compound	symmetry	method	E_form [eV atom⁻¹]	measured
OsRe10C3N2	P3m1, no. 156	DFT (r2SCAN)	-0.07	-
scheelite-type ZnCaF4	-	r2SCAN+rVV10	-3.44	-
TaNb8Te	P21/c	DFT (r2SCAN)	-0.05	-
InMg2LiTe4	Pmn21, no. 31	r2SCAN+rVV10	-0.88	-
AlY3O6	P21/c, no. 14	DFT (r2SCAN)	-3.65	-
InPt2Sc2	P42/mnm, no. 136	DFT (PBEsol)	-1.05	-
MgRbP	P4/nmm, no. 129	hybrid DFT (HSE06)	-0.71	-
KBaTeF	P4/nmm	r2SCAN+rVV10	-2.48	-
Fe2Sn	R-3m	DFT (r2SCAN)	0.07	-
Al10Mg3Gd12Si6O48	R-3, no. 148	DFT (r2SCAN)	-3.42	-
CoSi4	I4/mmm, no. 139	DFT (r2SCAN)	-0.11	-
Bi2Ge3Te6	R3m, no. 160	optB86b-vdW	-0.12	Bi2Ge3Te6 (R-3m): formation enthalpy = -234 kJ/mol